Q: What does r2SCAN+rVV10 give for the band of the Si-H stretch of SiH bonded to three Si (one mode per cell) at the reacting site before the step Si-H* + SiMe3(NMe2) → Si-SiMe3* + HNMe2 on H–Si(100)(2×1) with one Si–H bond per dimer atom (1.2 nm² cell) (remark: not checked against measurements; this method's intensities are noisy on Si and Ge, and weak ones by twofold or more)?
A: The infrared band strength per cell for out-of-plane polarisation is 17 km/mol.

Q: What does DFT (PBEsol) give for the band of the symmetric Si-O stretch of O bonded to two Si (mixed with the skeletal bend at Si bonded to C and three O; motion of the slab's own bonds; one mode per cell) at the reacting site after the step O-H* + Si(nPr)(OMe)3 → O-Si(nPr)(OMe)2* + MeOH on hydroxylated α-cristobalite SiO$_2$(101) (single silanols, 4.9 OH/nm²) (1.6 nm² cell) (remark: not checked against measurements; the product may have lower forms; less sure, as it couples to atoms that were held; rough, from few k-points)?
A: The sum of the two in-plane components of the infrared intensity per cell is 69 km/mol.